CH3C(CH3)OH adsorbed on Ru(0001) / RPBE//rev-vdW-DF2 (remark: the same calculation in rev-vdW-DF2 missed its lab check) / energy of formation from CH4(g), H2O(g) and H2(g): 3.37 eV
Ir(CH2CHCHCH2) adsorbed on Ir(111) / optB88-vdW//rev-vdW-DF2 (remark: the same calculation in rev-vdW-DF2 missed its lab check) / formation energy referenced to solid Ir and gas-phase CH4 and H2: 3.68 eV
CH3N(CH3)CH2CN(CH3)CH3 on Ni(111) / optB88-vdW//rev-vdW-DF2 (remark: the same calculation in rev-vdW-DF2 missed its lab check) / energy of formation from CH4(g), NH3(g) and H2(g): 4.67 eV
HfNCl2 adsorbed on Hf/N-terminated HfN(100) / rev-vdW-DF2 (remark: this method missed its lab check; the program warned about an electronic state) / E_f (vs. Hf(s), HCl(g), NH3(g), H2(g)): -5.42 eV
the Mo adatom on bcc Mo(111), in a larger cell of 135 sites, ideal cut / r²SCAN (remark: not checked against measurements; this ideal face wouldn't be stable in equilibrium; uses lower magnetic states in which it wasn't relaxed) / E^f with respect to bulk: 0.21 eV
Cl dopant at the O site of amorphous In-Ga-O with cation ratio In:Ga = 1:1, threefold O site in the pristine host with Ga at 1.83 Å and In at 2.11 and 2.16 Å, E_F = E_C, ½Cl2 and ½O2 as references / r²SCAN (remark: a learned potential made the glass; not checked against measurements; one site in one model) / formation energy of the defect in the +1 charge state: 1.72 eV
molecular N2 trapped interstitially in an amorphous In/Ga/Zn oxide, In:Ga:Zn = 1:4:1, avg. of sites next to voids, E_C − E_F = 0, ref. N2(g) / HSE (remark: a learned potential made the glass; not checked against measurements; without dispersion) / formation energy of the defect in the 0 charge state: 1.45 eV
Ta(N(CH3)2) adsorbed on N-terminated ε-TaN(10-11) / r2SCAN+rVV10//rev-vdW-DF2 (remark: the same calculation in rev-vdW-DF2 missed its lab check) / E_f (vs. Ta(s), CH4(g), NH3(g), H2(g)): 1.45 eV